DFT-r2SCAN predicts that Pd4CuAl3 [P4/mmm] has a ΔHf of -0.76 eV per atom.

DFT-PBEsol predicts that Pt2TiZn2 [C2/m] has a ΔHf of -0.63 eV per atom.

MS1 gives Ir3Mg2Zn6 [C2/m] (remark: doubtful: it includes the strain energy of another functional's geometry) a ΔHf of -0.21 eV per atom.

vdW-DF2 predicts that As2Ir2SeTe [P21] has a ΔHf of -0.23 eV per atom.